DFT results

Q: What does DFT (r2SCAN) give for Ni10AlGaAs2 in I4/mmm?
A: The theoretical density is 8.325 g/cm^3, the mean distance to the closest neighbouring atom is 2.371 Å, the lattice parameter a is 5.123 Å, the lattice constant c is 12.67 Å, the mean interatomic distance between gallium and its 12 nearest neighbouring atoms is 2.520 Å and the mean interatomic distance between aluminum and its 12 nearest neighbouring atoms is 2.515 Å.

Task: estimate the PET-OMat-S (machine-learned potential) result for monoclinic Cd3S4Se2Zn3 in No. 8.
Answer: atomic volume 24.1 Å³ per atom

Q: What does DFT (r2SCAN) give for a neutral V_Sn center in tetragonal BiPt9Sn2 in No. 123 (24-atom cell, chemical potentials of the pure elements)?
A: The energy of formation is 1.78 eV.

Task: estimate the hybrid DFT (HSE06) result for a Ge_As center in trigonal As2BaO8Zr in No. 147 (substituted fraction x = 1/6) (remark: doubtful: it includes the strain energy of another functional's geometry).
Answer: substitution energy E_sub 1.31 eV